Hf0.5Zr0.5O2 (polar orthorhombic Pca2₁) doped with Sc on 6.25% of the cation sublattice and charge-balanced by vacancies on 1.56% of O sites, Hf15Zr15Sc2O63 SQS (one configuration), (111) film, in-plane strain +1% biaxial, single domain, long axis labelled 1, polarization axis labelled 3 with its sense taken from the fluorite parent; r2SCAN (remark: not checked against measurements); piezoelectric tensor element e33 -1.08 C/m²; piezoelectric tensor element e31 -1.99 C/m²; piezoelectric tensor element e32 -1.58 C/m²; piezoelectric tensor element e15 -0.31 C/m²; piezoelectric tensor element e24 0.67 C/m²
single gas-phase pair of neutral Na and Ba atoms, energy: CM frame, scattering: classical, potential: repulsive part, state: lowest found; scalar-relativistic LDA (remark: not checked against measurements); momentum transfer cross-section σmt at a collision energy of 100 eV 3.92 Å²; momentum transfer cross-section σmt at a collision energy of 300 eV 2.23 Å²; momentum transfer cross-section σmt at a collision energy of 1000 eV 1.12 Å²; momentum transfer cross-section σmt at a collision energy of 3000 eV 0.526 Å²
transition state of the gas-phase reaction Hf(CH3)2Cp2 + B(OH)(OSiH3)2 → Hf(OB(OSiH3)2)(CH3)Cp2 + CH4, singlet path; second reactant: a molecular model of boron's hydroxyl; surface modeled: silica; ωB97X-D3(BJ); distance between the H and C atoms of the bond being made 1.50 angstrom; H–C Mayer bond order (forming bond) 0.37
Ru (P63/mmc, No. 194), V_Ru at the maximum of the generalized stacking fault energy curve for 1/3[-12-10] slip on (10-10); RPBE on r2SCAN geometries (remark: not checked against measurements); segregation energy at the site closest to the fault plane (negative = bound) -0.367 eV; segregation energy at the lowest-energy site near the fault (negative = bound) -0.527 eV
single gas-phase pair of neutral Sn and Tl atoms, lowest-lying state found, rV(r)/(Z_1Z_2) in atomic units; scalar-relativistic r2SCAN (remark: not checked against measurements); ratio of the interatomic potential to the unscreened nuclear Coulomb repulsion at 0.4 Å 0.0602; ratio of the interatomic potential to the unscreened nuclear Coulomb repulsion at 0.45 Å 0.0474; ratio of the interatomic potential to the unscreened nuclear Coulomb repulsion at 0.5 Å 0.0382; ratio of the interatomic potential to the unscreened nuclear Coulomb repulsion at 0.6 Å 0.0258; ratio of the interatomic potential to the unscreened nuclear Coulomb repulsion at 0.7 Å 0.0175; ratio of the interatomic potential to the unscreened nuclear Coulomb repulsion at 0.8 Å 0.0120
reaction CH3CH* + O* → CH2CH* + OH* on the Ni(111) surface; RPBE//rev-vdW-DF2; E_act vs. separately adsorbed reactants 1.43 eV
non-crystalline SiO2 carrying 4.1 OH per nm² of surface, Si atom (in SiH3; bonded to 3 H, and to O of the surface) of the adsorbed product of the step O-H* + Si2H6 → O-SiH3* + SiH4, adsorbed at a surface density of 0.69 × 10¹⁴ per cm²; r2SCAN ΔSCF on r2SCAN+rVV10 geometries (remark: not checked against measurements; one small patch, and a learned potential made the glass; the surface is metastable, as it has a lower form; the product may have lower forms); Si 2p3/2 binding energy shift relative to Si bonded to 3 H and Si in gas-phase Si2H6 0.79 eV; initial-state Si 2p3/2 binding energy shift with respect to Si bound to 3 H and another Si in gaseous Si2H6 0.97 eV; final-state contribution to the Si 2p3/2 core-level shift relative to Si bonded to 3 H and Si in gas-phase Si2H6 -0.18 eV
N on Se's site beside a vacancy of Se in the same plane in free-standing monolayer 2H-WSe2; HSE06; stable charge state at midgap Fermi level -1 e; highest stable charge state 0.00 e; minimum stable defect charge q_min -1 e